DFT results

At the transition-state theory on ωB97M-V//r2SCAN+rVV10 level, the reaction MeSH → SMe* + H* (by S-H scission, opening one of the surface's Si-N bonds; MeSH = methanethiol) on amorphous Si3N4 film surface with NH2 and NH site densities of 4.3 and 4.3 nm⁻², respectively (A = 1.16 nm², P = 10 Pa) (remark: r2SCAN+rVV10 missed its lab check on sticking probabilities; its edge-sharing tetrahedra may be unusually reactive; one patch of a glass that a learned potential made; the slab has a lower form; with estimated vibrations) shows a Arrhenius activation energy of the reaction from the adsorbed state (250 °C) of 0.78 eV, a log10 of the rate constant of the reaction from the adsorbed state in s⁻¹ (250 °C) of 5.6, a log10 of the reverse rate constant in s⁻¹ (250 °C) of 6.8 and a log10 of the forward rate per site in s⁻¹, ignoring the reverse reaction (250 °C) of -1.3.
At the transition-state theory on ωB97M-V//r2SCAN+rVV10 level, the reaction O-H* + hexyne → O-(hexyne·H)* (hexyne = 3-hexyne) on methylated amorphous SiO2 (a model of SiOCH), with 2.8 Si-CH3 and 1.4 OH per nm² (1.45 nm² cell, gas at 10 Pa) (remark: r2SCAN+rVV10 missed its lab check on sticking probabilities; one patch of a glass that a learned potential made; the slab may have a lower form) shows a Arrhenius activation energy of the reaction from the adsorbed state (250 °C) of 2.07 eV, a log10 of the rate constant of the reaction from the adsorbed state in s⁻¹ (250 °C) of -8.4, a log10 of the reverse rate constant in s⁻¹ (250 °C) of -13.9 and a log10 of the reaction probability per collision (250 °C) of -18.5.
According to transition-state theory on ωB97M-V//r2SCAN+rVV10, the reaction O-H* + AlMe3 → O-AlMe2* + CH4 (AlMe3 = trimethylaluminium) at a full inhibitor layer of acetic acid (bound by AcOH + OH* → C2H3O2* + H2O; 5.4 per nm²) on a-Al2O3 with an OH site density of 7.2 sites/nm² (A = 1.11 nm², P = 10 Pa) (remark: not checked against measurements; from a constrained structure, not a true saddle; one patch of a glass that a learned potential made; the reference layer relaxed to a lower form; the slab has a lower form; with estimated vibrations) has a Arrhenius activation energy of the reaction from the adsorbed state (250 °C) of 1.24 eV, a log10 of the rate constant of the reaction from the adsorbed state in s⁻¹ (250 °C) of 1.1, a log10 of the reverse rate constant in s⁻¹ (250 °C) of 7.0 and a log10 of the reaction probability per collision (250 °C) of -5.1.
According to transition-state theory on optB88-vdW//r2SCAN+rVV10, the reaction Hf(OtBu)4 → C16H35HfO4* + H* (by C-H scission; Hf(OtBu)4 = tetrakis(tert-butoxo)hafnium) at a full inhibitor layer of butanal (bound by butanal → C4H7O* + ½ H2; 3.8 per nm²) on clean (0001) surface of ruthenium (A = 1.57 nm², P = 10 Pa) (remark: not checked against measurements; the inhibitors move aside, over an unknown barrier; with estimated vibrations) has a Arrhenius activation energy of the reaction from the adsorbed state (250 °C) of 1.58 eV, a log10 of the rate constant of the reaction from the adsorbed state in s⁻¹ (250 °C) of -3.8, a log10 of the reverse rate constant in s⁻¹ (250 °C) of 12.1 and a log10 of the reaction probability per collision (250 °C) of -12.5.